DFT results

A C atom (bonded to 3 H and C; 2.8 Å above the adsorbate-free surface's top heavy atom; one of 2 alike) of intact adsorbed tBuCOOH on clean TiN(100) (adsorbed at a surface density of 0.86 × 10¹⁴ per cm²) was studied in RPBE ΔSCF on r2SCAN+rVV10 geometries (remark: its lab check passed, but had no case like this; at best metastable, as a reacted form is lower; the hole is probably overscreened in this small cell), where its core-level C 1s binding energy (from the Fermi level, calibrated to one measured line) equals 285.80 eV.

Within HSE06 ΔSCF on r2SCAN+rVV10 geometries, a C atom (in C5H3F6O2; bonded to H, O and 2 C) of reacted hexafluoroacetylacetone (enol) (turned into C5H3F6O2 (with H from the slab, on Si)) on (111) face of silicon whose topmost atoms each carry a single hydrogen atom (adsorbed at a surface density of 0.87 × 10¹⁴ per cm²) (remark: its lab check passed, but had no case like this; other products may be lower) is found to have a core-level C 1s binding energy (from the vacuum level of the adsorbate-free surface, calibrated to one measured line) of 292.06 eV.

A C atom (in CH3O; bonded to 3 H and O, and to La of the surface) of reacted MeOH (split into CH3O (on La) and H (on La and O)) on bare hexagonal La2O3(0001) (coverage 0.83 per nm²) was studied in HSE06 ΔSCF on r2SCAN+rVV10 geometries (remark: its lab check passed, but had no case like this; other products may be lower; a little less sure, as it converged slowly), where its core-level C 1s binding energy (from the vacuum level of the adsorbate-free surface, calibrated to one measured line) equals 290.82 eV.

Within PBEsol ΔSCF on r2SCAN+rVV10 geometries, a C atom (bonded to H and 2 C) of gaseous N,N'-dimethyl-2,4-pentanediimine (enamine) (Hnacnac) (molecule in vacuo) is found to have a core-level C 1s binding energy (from the vacuum level, calibrated to one measured line) of 289.03 eV and a core-level C 1s binding-energy shift (relative to C bonded to 4 H in gaseous CH4) of -1.81 eV.

Within PBEsol ΔSCF on r2SCAN+rVV10 geometries, a C atom (bonded to 3 H and C; one of 2 alike) of intact adsorbed acetylacetone (enol) on dehydrated a-SiO₂ surface carrying free OH groups (1.4 per nm²) alongside strained, exposed Si atoms (adsorbed at a surface density of 0.69 × 10¹⁴ per cm²) (remark: its lab check passed, but had no case like this; one small patch, and a learned potential made the glass; the surface is metastable, as it has a lower form; at best metastable, as a reacted form is lower) is found to have a core-level C 1s binding energy (from the vacuum level of the adsorbate-free surface, calibrated to one measured line) of 291.25 eV.

Within PBEsol ΔSCF on r2SCAN+rVV10 geometries, a C atom (in C9H9O3Ru; bonded to 2 H and C, and to Ru of the surface) of the adsorbed product of the step Ru(dmbd)(CO)3 → C9H9O3Ru* + H* (Ru(dmbd)(CO)3 dissociates at a C-H bond of one of the diene's methyls; dmbd = 2,3-dimethylbutadiene) on Ru(0001)-(2×2) with 0.25 ML of O in hcp sites (adsorbed at a surface density of 0.99 × 10¹⁴ per cm²) (remark: its lab check passed, but had no case like this; the product may have lower forms) is found to have a core-level C 1s binding energy (from the Fermi level, calibrated to one measured line) of 283.27 eV.

A C atom (bonded to H, 2 C and Hf; one of 5 alike) of intact adsorbed HfCp(NMe2)3 on hydroxylated m-HfO₂(1̄11) with terminal and bridging OH coverages of 2.3 and 2.3 nm⁻² (adsorbed at a surface density of 0.76 × 10¹⁴ per cm²) was studied in PBEsol ΔSCF on r2SCAN+rVV10 geometries (remark: its lab check passed, but had no case like this), where its core-level C 1s binding energy (from the vacuum level of the adsorbate-free surface, calibrated to one measured line) equals 290.00 eV.

A C atom (bonded to 2 O and C, and to O of the surface) of intact adsorbed CF3COOH on (2×2) phase of fcc-site O on Ir(111) at 1/4 ML coverage (adsorbed at a surface density of 0.98 × 10¹⁴ per cm²) was studied in RPBE ΔSCF on r2SCAN+rVV10 geometries (remark: its lab check passed, but had no case like this; at best metastable, as a reacted form is lower; a bond of the surface opens), where its core-level C 1s binding energy (from the Fermi level, calibrated to one measured line) equals 287.68 eV.